[ωB97M-V//ωB97X-D3(BJ)] gas-phase dissociative ionization e⁻ + BBr3(SMe2) → BBr2(SMe2) + Br⁺ + 2 e⁻ (remark: not checked against measurements): thermochemical threshold energy at 0 K = 15.65 eV
[rev-vdW-DF2] O-precovered Ru(0001) (3.9 O per nm²) with adsorbed RuF, supercell area of 1.02 nm² (remark: this method missed its lab check on clean surfaces): formation energy (against Ru(s), HF(g) and H2(g)) = 0.94 eV, change in adsorption energy from the clean surface (positive if weaker) = 0.69 eV
[rev-vdW-DF2//r2SCAN+rVV10] initially bare amorphous HfO2, after adsorbing 0.8 HBr per nm², 1.20 nm² cell (remark: one patch of a glass that a learned potential made): shift of the vacuum level from the unmodified surface (against the potential deep in the slab) = 0.10 eV
[r2SCAN + Boltzmann transport with a constant mean free path] Ca2LiSi3 (space group Pnnm, No. 58), at the r2SCAN equilibrium geometry, lattice constants ordered c < a < b (remark: not checked against measurements): transverse orbital magnetoresistance Δρ/ρ (averaged over three axes, with field times mean free path at 100 T nm) = 1.2 %, transverse orbital magnetoresistance Δρ/ρ (averaged over three axes, with field times mean free path at 1000 T nm) = 66 %, longitudinal orbital magnetoresistance Δρ/ρ (averaged over three axes, with field times mean free path at 100 T nm) = 0.60 %, longitudinal orbital magnetoresistance Δρ/ρ (averaged over three axes, with field times mean free path at 1000 T nm) = 17 %
[r2SCAN ΔSCF on r2SCAN+rVV10 geometries] (101) face of alpha-cristobalite SiO2 carrying 4.9 hydroxyls per square nanometre as single silanols, surface O atom (bonded to Si, and to Zn of the adsorbate; 0.2 Å below the adsorbate-free surface's top heavy atom) beside the adsorbed product of the step Zn-O-H* + Hf(NMe2)4 → Zn-O-Hf(NMe2)3* + HNMe2 (earlier: ZnMe2 binds at O-H and loses Me as CH4, then H2O replaces the grafted group's Me with OH, releasing CH4), adsorbed at an areal density of 0.61/nm² (remark: its lab check passed, but had no case like this; the product may have lower forms): core-level O 1s binding energy (from the vacuum level of the adsorbate-free surface, calibrated to one measured line) = 536.09 eV, core-level O 1s binding-energy shift (relative to the substrate's own line) = -1.88 eV, initial-state part of the O 1s shift (relative to the substrate's own line) = -1.35 eV, final-state (screening) part of the O 1s shift (relative to the substrate's own line) = -0.53 eV
[r2SCAN+rVV10//rev-vdW-DF2] AlH3I(a) → AlH3(a) + I(a) on the Al-terminated (110) face of Al3Ti (remark: this method puts whole depositions too far uphill): reaction energy (each species adsorbed separately) = 0.03 eV
[B3LYP-D4/C-PCM] the third intermediate in the aqueous cleavage of the B-O bond of B(OH)2-OSi(OH)3 (a cluster model of borosilicate glass) by HF with acetic acid, 3 further explicit waters, etchant at 1 mol/L, its parts already together, associative path; at this point: adduct: B-O distance (bond to the leaving group) = 1.610 Å, B-F distance (new bond) = 1.401 Å, angle between the new bond and the bond to the leaving group = 104 degrees
[DFT-r2SCAN] the Σ77 (8-23)[11-2] symmetric tilt grain boundary in bcc W (remark: not checked against measurements): work of separation = 5.21 J/m²
[ωB97M-V//ωB97X-D3(BJ)] gaseous ZnMe, name: methylzinc: change in the cation's energy on relaxing from the neutral's geometry = -0.09 eV, change in the anion's energy on relaxing from the neutral's geometry = -0.03 eV
[LAK on r2SCAN geometries] amorphous 2:1:2 indium-gallium-zinc oxide, Zn atom (bonded to 4 O; 3.91 Å from the defect) at an O vacancy (charge 0; the missing O was bonded to 1 In and 3 Zn; nearest metals Zn at 1.5 Å, Zn at 1.6 Å, In at 2.0 Å, Zn at 3.1 Å and Ga at 3.6 Å) (remark: such values missed their lab check; a learned potential made the glass): quadrupole coupling C_Q of ⁶⁷Zn = 19.6 MHz
[r2SCAN+rVV10] shorted capacitor of (0001)-oriented wurtzite-type Al0.67Sc0.33N with (001)-oriented, RuO2-terminated SrRuO3 electrodes, 8 cation planes thick, ordered alloy with zigzag chains of the rarer cation, cubic perovskite SrRuO3 strained to fit the film, single domain, planes counted from the interface that the polarization points away from (remark: not checked against measurements; the electrode is strained by up to 6.2%; an electrode reconstructed; an interface reacted): density of states at the Fermi level in cation plane 1 = 0.026 per eV per cation, density of states at the Fermi level in cation plane 2 = 0.0036 per eV per cation, density of states at the Fermi level in cation plane 3 = 0.00081 per eV per cation, density of states at the Fermi level in cation plane 4 = 0.00016 per eV per cation, density of states at the Fermi level in cation plane 5 = 0.00011 per eV per cation, density of states at the Fermi level in cation plane 6 = 0.00053 per eV per cation
[r2SCAN on r2SCAN+rVV10 geometries] Si(100)-(2×1):F with F–Si–Si–F dimers, Cl atom (in CH3AlCl; bonded to Al) of reacted AlMe2Cl (split into CH3AlClF (with F from the slab, on F) and CH3 (on Si)), adsorbed at an areal density of 0.85/nm² (remark: other products may be lower): Bader charge of Cl (ground state) = -0.79 e, Bader charge of Cl (with the core hole, counting its charge) = -0.01 e, adsorbate's gain of Bader electrons with the core hole (which overstates the charge transfer) = 0.14
[DFT-PBEsol] aluminium nitride (space group P6_3mc, No. 186), ordered alloy formed by replacing 1 out of every 2 Al atoms with Y, B4 parent lattice, cell formula AlYN2, cell symmetry P3m1, total charge 0, complete (0001) planes of Y, [0001] tensile test under uniaxial stress conditions: true tensile stress (at 15% tensile strain) = 23.7 GPa, true tensile stress (at 17.5% tensile strain) = 25.5 GPa, true tensile stress (at 18.9% tensile strain) = 25.6 GPa, true tensile stress (at 20% tensile strain) = 25.4 GPa, true tensile stress (at 21.2% tensile strain) = 25.0 GPa, true tensile stress (at 22.5% tensile strain) = 24.2 GPa
[r2SCAN+rVV10] free-standing β-Ga2O3 (100) slab (C2/m phase) with 6 cation layers, indexed on a 12.2 × 3.0 × 5.8 Å cell, 2×1 cell, with 1 × (3 O replaced by 2 N) on each face per 35 Å² cell (remark: not checked against measurements): spacing between cation layers 1 and 2 (counted from the surface, mean of both faces) = 2.936 Å, spacing between cation layers 2 and 3 (counted from the surface, mean of both faces) = 2.973 Å, spacing between cation layers 3 and 4 (counted from the surface, mean of both faces) = 2.969 Å
[harmonic transition-state theory on r2SCAN+rVV10//rev-vdW-DF2] CH2NH(ads) → CHNH(ads) + H(ads) on the Mo(110) surface (remark: the same calculation in rev-vdW-DF2 missed its lab check on barriers): log10 of the forward rate constant in s⁻¹ (200 °C) = 10.4, log10 of the forward rate constant in s⁻¹ (300 °C) = 11.0, log10 of the forward rate constant in s⁻¹ (400 °C) = 11.3, log10 of the backward rate constant in s⁻¹ (300 °C, per site at unit coverages) = 3.7, log10 of the reaction probability per collision from the gas (300 °C) = 0.0
[DFT-PBEsol] beryllium-doped HfO2, monoclinic P21/c polymorph, 3.12% cation-site substitution, 1.56% of O sites vacant as compensation, zero external stress, random alloy modelled by one Hf31BeO63 SQS (remark: not checked against measurements): calculated band gap (counting any defect levels) = 3.82 eV
[r2SCAN+rVV10] V:Hf0.5Zr0.5O2, tetragonal P42/nmc, 12.5% cation-site substitution with 3.12% cation-site vacancies as charge compensation, zero external stress, random alloy modelled by one Zr14Hf13V4O64 SQS (remark: the tetragonal cell is distorted, and is tetragonal only on average): density = 7.486 g/cm³, effective polar phonon frequency = 273 cm-1
[DFT-r2SCAN] beta-trisilicon tetranitride, carbon incorporated on the silicon sublattice paired with interstitial oxygen, charge -2, C1 symmetry, local vibrational mode: the highest of 2 found about its light atoms, shared by the defect's O and C (remark: further local modes may be missing): share of the mode's kinetic energy (on the defect's C) = 0.61, share of the mode's kinetic energy (on the defect's O) = 0.37, angle of the motion from the c axis (for the defect's C) = 68 degrees
[B2GP-PLYP-D3(BJ)//ωB97X-D3(BJ)] gas-phase reaction e + ReO2F2 → ReO2F + F⁺ + 2e (remark: not checked against measurements): thermochemical threshold energy at 0 K = 21.53 eV
[r2SCAN+rVV10 on r2SCAN geometries] cobalt interstitial in amorphous CaMgSi2O6, midgap Fermi level (remark: not checked against measurements; a learned potential made the glass): most stable charge state = 2 e
[dielectric-dependent r2SCAN hybrid on r2SCAN geometries] gallium monoarsenide (space group F-43m, No. 216), H_i at the 90° As-core Shockley partial, Burgers vector 1/6⟨112⟩, line along ⟨110⟩, glide plane (111), core structure: glide set, with the double-period reconstruction, one defect per 16.0 Å of line (remark: the same calculation in r2SCAN missed its lab check in Si; includes the potential of a charged line, which depends on the cell): binding energy to the dislocation (positive if they attract, Fermi level at mid-gap, charge -1 at the core and +1 in the bulk) = 1.35 eV
[ωB97X-D3(BJ)] the transition state of the gas-phase insertion RhCl(CO)2 + SiF2 → Rh(SiClF2)(CO)2, singlet path, step 2 of 2: Rh-Cl distance (bond that the reaction breaks) = 2.87 Å, Rh-Cl Mayer bond order (bond that the reaction breaks) = 0.21, Rh-Si distance (bond that the reaction forms) = 2.18 Å, Rh-Si Mayer bond order (bond that the reaction forms) = 1.14, Si-Cl distance (bond that the reaction forms) = 2.08 Å, Si-Cl Mayer bond order (bond that the reaction forms) = 1.02
[HSE06-D3//r2SCAN+rVV10] SiMe3(NHSiMe3) adsorbed on hydroxylated wurtzite ZnO(10-10), with 3.0 terminal OH, 3.0 bridging OH and 3.0 H2O per nm², not dissociated, surface concentration 0.75E14 cm-2 (remark: not checked against measurements): adsorption energy (negative if bound) = -1.01 eV
[ωB97M-V/SMD//B3LYP-D4] wet-etch step in which aqueous HF2⁻ cleaves the SiC or SiCO model cluster Si(OH)3-CH2SiH3 at the Si-C bond, 1 further explicit water, etchant at 1 mol/L, associative path (remark: this method missed its lab check; B3LYP-D4 and ωB97M-V disagree, so the saddle may be misplaced; with so few waters the separated reactants lie too high, so the etchant seems too reactive): Gibbs energy barrier at 25 °C (largest rise from the reactants or any minimum reached first) = 135.0 kJ/mol, log10 of the Eyring rate per bond in s⁻¹ (25 °C, 1 mol/L of etchant) = -10.9, log10 of the second-order Eyring rate constant per bond in L mol⁻¹ s⁻¹ (25 °C, dilute limit) = -10.9